Calculated properties

Q: What does r2SCAN shifted to the HSE06 gap+SOC give for Bi4PtMg10 (I4/m)?
A: The n(E ⊥ c) at 589 nm is 4.27 and the RI at 589 nm (along c) is 4.25.

Q: What does r2SCAN shifted to the HSE06 gap give for PuLaSr2O6 (P21/c)?
A: The refractive index n for 589 nm light polarised almost normal to the a–b plane is 2.00, the refractive index n along [010] at λ = 589 nm is 2.02 and the principal refractive index at 589 nm (8° from a) is 2.02.

Q: What does r2SCAN shifted to the HSE06 gap give for Ac2YCs3O6 (C2/m)?
A: The index of refraction at 589 nm for light polarized perpendicular to the ab-plane is 1.90, the refractive index along the a axis at 589 nm is 1.94 and the refractive index n along [010] at λ = 589 nm is 1.95.

Q: What does r2SCAN+U+rVV10 shifted to the HSE06 gap give for C4H20MnN4O18V6 (P-1)?
A: The principal refractive index at 589 nm (8° from a) is 1.93, the index of refraction at 589 nm along a principal axis tilted 36° from b is 2.02 and the n (λ = 589 nm, E at 41° to c) is 2.09.

Q: What does r2SCAN+rVV10 shifted to the HSE06 gap give for CsCdInBr6 (P312)?
A: The n(E ⊥ c) at 589 nm is 1.84 and the RI at 589 nm (along c) is 1.83.

Q: What does r2SCAN+rVV10 shifted to the HSE06 gap give for Ag8GeTe6 (Pmn21)?
A: The refractive index along the a axis at 589 nm is 3.83, the refractive index n along [010] at λ = 589 nm is 3.83 and the RI at 589 nm (along c) is 3.87.

Task: estimate the r2SCAN shifted to the HSE06 gap result for Hf2(PO4)2(SeO4) (Cc).
Answer: refractive index at 589 nm nearly normal to the bc plane 1.65, refractive index n along [010] at λ = 589 nm 1.66 and n (λ = 589 nm, E at 7° to c) 1.67

Q: What does r2SCAN+rVV10 shifted to the HSE06 gap give for C10H19N2O5P (P-1)?
A: The principal refractive index at 589 nm (59° from a) is 1.57, the index of refraction at 589 nm along a principal axis tilted 37° from b is 1.61 and the principal refractive index at 589 nm (31° from a) is 1.66.

Q: What does r2SCAN+U shifted to the HSE06 gap give for grattarolaite (Fe3O3(PO4)) (R3m)?
A: The n(E ⊥ c) at 589 nm is 2.02 and the RI at 589 nm (along c) is 2.06.

Task: estimate the r2SCAN+rVV10 shifted to the HSE06 gap result for C4H12FeN10S4 (P-1).
Answer: principal refractive index at 589 nm (32° from a) 1.82, n (λ = 589 nm, E at 12° to c) 1.88 and index of refraction at 589 nm along a principal axis tilted 39° from b 2.04

Task: estimate the r2SCAN+U shifted to the HSE06 gap result for CoBa2O4 (Cmcm).
Answer: refractive index along the a axis at 589 nm 2.02, refractive index n along [010] at λ = 589 nm 1.97 and RI at 589 nm (along c) 2.00

Task: estimate the r2SCAN+rVV10 shifted to the HSE06 gap result for UCa2K3Se6 (C2/m).
Answer: index of refraction at 589 nm for light polarized perpendicular to the ab-plane 2.28, index of refraction at 589 nm along a principal axis tilted 4° from b 2.41 and principal refractive index at 589 nm (4° from a) 2.41

Q: What does r2SCAN+rVV10 shifted to the HSE06 gap give for PaMnBa2S5 (Cmc21)?
A: The refractive index along the a axis at 589 nm is 2.44, the refractive index n along [010] at λ = 589 nm is 2.39 and the RI at 589 nm (along c) is 2.30.

Q: What does r2SCAN+rVV10 shifted to the HSE06 gap give for stannite ZnCu2SiTe4?
A: The n(E ⊥ c) at 589 nm is 3.36 and the RI at 589 nm (along c) is 3.87.

Q: What does r2SCAN+rVV10 shifted to the HSE06 gap give for GaNa3K6Sb4 (P63/mmc)?
A: The n(E ⊥ c) at 589 nm is 3.81 and the RI at 589 nm (along c) is 2.92.

Task: estimate the r2SCAN+rVV10 shifted to the HSE06 gap result for TlCsO (C2/m).
Answer: principal refractive index at 589 nm (47° from a) 2.35, n (λ = 589 nm, E at 31° to c) 2.37 and refractive index n along [010] at λ = 589 nm 2.41

Q: What does r2SCAN+rVV10 shifted to the HSE06 gap give for LiCa2NpSe4 (P2/m)?
A: The refractive index n along [010] at λ = 589 nm is 2.43, the principal refractive index at 589 nm (34° from a) is 2.55 and the n (λ = 589 nm, E at 15° to c) is 2.67.

Task: estimate the r2SCAN shifted to the HSE06 gap result for CdZnO2 (R3m).
Answer: n(E ⊥ c) at 589 nm 2.17 and RI at 589 nm (along c) 2.33

Task: estimate the r2SCAN+U+rVV10 shifted to the HSE06 gap result for FeMg3Cl8 (C2/m).
Answer: index of refraction at 589 nm for light polarized perpendicular to the ab-plane 1.75, refractive index along the a axis at 589 nm 1.78 and refractive index n along [010] at λ = 589 nm 1.79

Q: What does r2SCAN+rVV10 shifted to the HSE06 gap give for AlRbP2S7 (C2)?
A: The refractive index n for 589 nm light polarised almost normal to the a–b plane is 2.19, the refractive index n along [010] at λ = 589 nm is 2.30 and the principal refractive index at 589 nm (4° from a) is 2.37.

Q: What does r2SCAN+rVV10 shifted to the HSE06 gap give for TmTbTl2S4 (P2/m)?
A: The refractive index n along [010] at λ = 589 nm is 2.72, the refractive index along the a axis at 589 nm is 2.73 and the index of refraction at 589 nm for light polarized perpendicular to the ab-plane is 2.83.

Task: estimate the r2SCAN+rVV10 shifted to the HSE06 gap result for C11H14ClN3O3S (P-1).
Answer: principal refractive index at 589 nm (34° from a) 1.60, n (λ = 589 nm, E at 46° to c) 1.94 and index of refraction at 589 nm along a principal axis tilted 30° from b 2.47

Q: What does r2SCAN shifted to the HSE06 gap give for NbHo3O7 (P-1)?
A: The n (λ = 589 nm, E at 27° to c) is 2.07, the principal refractive index at 589 nm (39° from a) is 2.08 and the index of refraction at 589 nm along a principal axis tilted 26° from b is 2.14.

Task: estimate the r2SCAN+rVV10 shifted to the HSE06 gap result for Tl6SCl4 (P4/mnc).
Answer: n(E ⊥ c) at 589 nm 2.68 and RI at 589 nm (along c) 3.00